Computed values

Fe3Ni2 (I4/mmm, tetragonal), (103) face by r2SCAN => work function 4.51 eV
Sc12Co6Al (Im-3), (110) surface by r2SCAN => work function 3.56 eV
Bi3CuNd5 (P6_3/mcm, hexagonal), (10-10) face by r2SCAN+rVV10 => work function 3.71 eV
Ti3SiO (Cmcm), (010) surface by r2SCAN => work function 3.76 eV
OsAl3 (P42/mnm), (111) surface by r2SCAN => work function 4.33 eV
Mn5Si3-type Si3Zr5 (P6_3/mcm, hexagonal), (11-22) face by r2SCAN => work function 3.64 eV
hexagonal palladium monotelluride, (10-10) face by r2SCAN => work function 4.93 eV
NSi3V5 (P6_3/mcm, hexagonal), (21-32) face by r2SCAN => work function 4.21 eV
FeSi-type rhenium monosilicide, (210) face by r2SCAN => work function 4.88 eV
GeScTe4 (Cmc2_1, orthorhombic), (010) face by r2SCAN+D4 => work function 5.08 eV
V2B3 (Cmcm), (131) surface by r2SCAN => work function 4.68 eV
HoRh3Si7 (R-3c), (0001) surface by r2SCAN+rVV10 => work function 4.38 eV
Fe8Zn (I4/mmm), (001) surface by r2SCAN => work function 3.77 eV
LiAcBi (P-6m2), (11-22) surface by PBEsol => work function 3.04 eV
PaPb3 (Pm-3m, cubic), (211) face by r2SCAN => work function 3.80 eV
Zr4C3 (C2/m), (100) surface by r2SCAN => work function 4.46 eV
Bi3HgLi4 (P4/mmm, tetragonal), (112) face by r2SCAN+rVV10 => work function 3.71 eV
AuBPd4 (C2/m, monoclinic), (11-1) face by r2SCAN => work function 4.97 eV
Rh2Sn (Pnma, orthorhombic), (001) face by r2SCAN+rVV10 => work function 4.65 eV
Ag2Au3Mg (Cmmm, orthorhombic), (131) face by r2SCAN => work function 4.55 eV
Au2Mn (I4/mmm, tetragonal), (112) face by r2SCAN => work function 4.33 eV
Al3Au2La (P6/mmm, hexagonal), (11-20) face by r2SCAN => work function 4.19 eV
F5Sr2 (Ibam, orthorhombic), (121) face by r2SCAN => work function 8.34 eV
NbPd7 (Cmmm), (110) surface by r2SCAN => work function 4.63 eV
C2NbTh (R-3m, rhombohedral), (10-14) face by r2SCAN+rVV10 => work function 2.78 eV
Ni3Si5Y2 (Ibam, orthorhombic), (101) face, spin polarisation off by r2SCAN => work function 4.14 eV
Si2Ta3 (P4/mbm, tetragonal), (211) face by r2SCAN => work function 4.25 eV
Li6Au (Cmcm), (001) surface by PBEsol => work function 2.77 eV
AsGaY2 (Cmcm, orthorhombic), (111) face by r2SCAN => work function 3.60 eV
Ga2Nb3 (P4/mbm, tetragonal), (201) face by r2SCAN => work function 4.47 eV
3R-calcium digermanide (R-3m, rhombohedral), (11-26) face by r2SCAN+rVV10 => work function 3.31 eV
Hf7N8 (P-1, triclinic), (11-1) face by r2SCAN => work function 2.52 eV